Task: estimate the PBEsol result for WAs2 (C2/m) (-1.2% biaxial strain in the (100) plane).
Answer: reflectance at 589 nm 47.45 %, refractive index at 589 nm 4.133, extinction coefficient at 589 nm 2.260, refractive index at 193 nm 1.901 and extinction coefficient at 193 nm 3.041